Calculated properties

Within transition-state theory with Eckart tunneling on PBE0-D3(BJ)//ωB97X-D3(BJ), SiH2Cl2 + PH3 → PH2SiHCl2 + H2 (gas-phase protonolysis) (remark: the same calculation in ωB97M-V missed its lab check on rates) is found to have a log10 k at 100 °C (high-pressure limit, k in cm³ molecule⁻¹ s⁻¹) of -40.7, a log10 k at 200 °C (high-pressure limit, k in cm³ molecule⁻¹ s⁻¹) of -35.2, a log10 k at 300 °C (high-pressure limit, k in cm³ molecule⁻¹ s⁻¹) of -31.4 and a log10 k at 400 °C (high-pressure limit, k in cm³ molecule⁻¹ s⁻¹) of -28.6.

Within DFT-PBEsol, hexagonal HfOsGe [P-62m] (remark: not checked against measurements; the lattice has imaginary phonons at 295 K in one or more functionals) is found to have an AFS (sum of spin-up and spin-down) of 19.5 Å⁻², an average carrier speed at the Fermi level of 5.37 ×10⁵ m/s and a g(EF), electronic density of states per atom at the Fermi level of 0.421 states/(eV atom).

Sb_Y in cubic yttria [Ia-3] (charge -3, spin 1/2, on the Y site with 6 O at a mean 2.28 Å, about C2 symmetry, nucleus: O with 3 Y at 2.20 to 2.23 Å, 3.26 Å from the atom with the most spin, mean of 2 alike) was studied in DFT-HSE06 (remark: this charge is never the stable one), where its ¹⁷O HFC principal value Aii (lowest in magnitude) equals -9.28 MHz, its ¹⁷O HFC principal value Aii (second largest in magnitude) equals -9.43 MHz, its ¹⁷O A-tensor eigenvalue of largest magnitude equals -19.1 MHz and its core spin-polarisation contribution to A_iso(¹⁷O) equals 2.52 MHz.

Within RPBE on r2SCAN geometries, Re_Al in cubic AuAl2 (purple gold) [Fm-3m] (chemical potentials bounded by the elemental phases or spontaneous vacancy formation, competing compounds not considered) (remark: not checked against measurements; a moment differs between the k-meshes) is found to have a Re impurity formation energy in the Au-rich limit, referenced to bulk Re of 2.67 eV and a Re impurity formation energy in the Al-rich limit, referenced to bulk Re of 3.30 eV.

Within LAK, F interstitial in an Ru(0001)-electroded amorphous Al2O3 stack (N = 10.5×10¹³ cm⁻², inside the electrode at 3.5 Å from interface 2) (remark: one site in one model; only its sign was checked against measurements) is found to have a ΔΦB,n (> 0 when the effective work function increases) of -0.06 eV.

Within PBEsol + Landauer transport, H at the Σ9 (221)[1-10] symmetric tilt grain boundary in fcc Ir (interstitial, 1.13 solute atoms per nm²) (remark: the same calculation in r2SCAN missed its lab check on pure metals' clean boundaries; may not be converged) is found to have a solute-induced increase in specific grain boundary resistance of 0.013 fΩ m², a RA of 0.623 fΩ m², a mean electron reflectance of 55.2 % and an area-normalized Landauer conductance of 0.8855 ×10¹⁵ S/m².

Ta_i diffusion in orthorhombic MoN (molybdenum mononitride) [Pnma] (a > c > b) was studied in DFT-r2SCAN, where its tantalum Bader net charge in the minimum-energy state equals 2.01 e, its magnetic moment of Ta in the lowest-energy state equals 0 Bohr magnetons, its relaxation volume in the lowest-energy state equals 25.1 Å3, its minimum Ta-N distance in the ground state equals 2.13 Å and its minimum Ta-Mo distance in the ground state equals 2.70 Å.

Within HSE06 ΔSCF on r2SCAN+rVV10 geometries, a surface O atom (bonded to 2 Zn, and to Mo of the adsorbate; level with the adsorbate-free surface's top heavy atom) beside intact adsorbed MoF6 on bare wurtzite ZnO(10-10) surface (surface coverage 0.75 nm⁻²) (remark: its lab check passed, but had no case like this; at best metastable, as a reacted form is lower; a bond of the surface opens; less sure, as electrons probably drifted into a level that the hole pulls down) is found to have an EB(O 1s) (adsorbate-free surface E_vac = 0, calibrated to one experimental line) of 536.91 eV and an O 1s chemical shift referenced to the substrate's own O 1s line of 1.54 eV.

the reaction Ni(tmeda)Cl2(g) + 1/5 (CH3)3CNH2(g) → Ni(s) + 4/5 tmeda(g) + 7/10 C2H4(g) + 3/5 HCN(g) + 2 HCl(g) (tmeda: tetramethylethylenediamine) was studied in ωB97M-V with measured sublimation enthalpies (remark: this method missed its lab check), where its enthalpy change of the reaction at 298 K equals 2.75 eV.

Within PBEsol on HSE06 geometries, the N_O–Zn_Al pair in sapphire (aluminum oxide) (charge +1, spin 1/2, about C1 symmetry, nucleus: O with 4 Al at 1.85 to 2.01 Å, 2.59 Å from the atom with the most spin) (remark: this charge is never the stable one) is found to have an isotropic part of the ¹⁷O hyperfine tensor of -13.6 MHz, an axial component of the ¹⁷O hyperfine tensor, (A∥ − A_iso)/2 of -9.91 MHz, an oxygen-17 quadrupole coupling constant (QCC) of 1.80 MHz and a spin-up minus spin-down electron count in the atom's Voronoi cell of 0.059 electrons.

Within rev-vdW-DF2, the reaction Sc(Me-amd)Cp2(g) + 3 [AlCl3]2(g) + 8 H2(g) → Al3Sc(s) + Al(Me-amd)Cl2(g) + 2 AlCp(g) + 16 HCl(g) (Me-amd: N,N'-dimethylacetamidinate) (remark: this method missed its lab check, putting depositions too far uphill) is found to have a reaction energy (electronic) of 21.84 eV, a reaction Gibbs energy at 200 °C with all gaseous species at partial pressures of 1 bar of 16.59 eV, a reaction Gibbs energy at 300 °C with all gaseous species at partial pressures of 1 bar of 15.53 eV and a reaction Gibbs energy at 400 °C with all gaseous species at partial pressures of 1 bar of 14.49 eV.

Within rev-vdW-DF2, SiH3Cl* → SiH3* + Cl* on Co/Si-terminated CoSi(100) with 1.9 Cp/nm² preadsorbed (surface cell area 1.56 nm²) (remark: not checked against measurements; it may split as it lands) is found to have an energy of reaction with all species adsorbed separately of -0.09 eV.

Within HSE06 (partly with r2SCAN force constants) + T-matrix and Boltzmann transport, Ti_Al in AlN (aluminum nitride) (1 × 10^20 defects per cm^3, each with charge -1 and 2 unpaired electrons, no scattering by free carriers, mean over crystal directions) (remark: the same calculation in r2SCAN missed its lab check on dopants that give free carriers; the defect's scattering is probably a little low; leaves out scattering by the defect's spin or reorientation) is found to have a lattice thermal conductivity κL at 300 K including only the force-constant perturbation of the defect of 180 W/(m K).

the metathesis reaction SiHI2CH3 + Al(CH3)3 → SiI2(CH3)2 + AlH(CH3)2 in the gas phase was studied in PW6B95-D3(BJ)//ωB97X-D3(BJ) (remark: not checked against measurements), where its enthalpy change of the reaction at 298 K equals -11.1 kJ mol⁻¹.

Within DFT-r2SCAN, a Zn atom (bonded to 4 O; 2.63 Å from the defect) at interstitial H (charge +1; as a hydroxyl; nearest metals Zn at 2.5 Å, Zn at 2.6 Å, Zn at 2.6 Å, Zn at 2.7 Å and Zn at 2.9 Å) in amorphous In-Zn-O with In:Zn = 1:2 (remark: not checked against measurements; a learned potential made the glass; without the cell's charged background, about 0.2 eV higher per unit of positive charge; with the core hole its sign may differ) is found to have an initial-state ΔBE(Zn 1s) vs. the Zn mean in the defect-free film of 0.19 eV and an initial-state Zn 1s core-level binding energy shift relative to the same atom in the defect-free structure of 0.17 eV.

Within DFT-r2SCAN, an O atom (bonded to 2 Ga and 2 Zn; 3.00 Å from the defect) at an O vacancy holding one H (charge +1; as H on metal; the missing O was bonded to 4 Zn; nearest metals Zn at 1.7 Å, Zn at 1.9 Å, Zn at 2.1 Å, Zn at 2.4 Å and Zn at 3.4 Å) in amorphous Ga-Zn-O with Ga:Zn = 1:2 (remark: not checked against measurements; a learned potential made the glass; without the cell's charged background, about 0.2 eV higher per unit of positive charge; with the core hole its sign may differ) is found to have an initial-state ΔBE(O 1s) vs. the O mean in the defect-free film of 0.16 eV and an initial-state O 1s core-level binding energy shift relative to the same atom in the defect-free structure of -0.04 eV.